Calculated properties

- Ce2Pd2Cd [P4/mbm, No. 127]: r2SCAN (remark: doubtful: it includes the strain energy of another functional's geometry) formation energy -0.68 eV/atom
- Y4RuPt3 [P4/mmm, No. 123]: PBEsol elastic constant C33 180.0 GPa, elastic constant C44 44.31 GPa, Poisson's ratio (Hill average) 0.339, longitudinal speed of sound in a polycrystal 4.145 km/s, transverse speed of sound in a polycrystal 2.046 km/s, elastic Debye temperature 251.5 K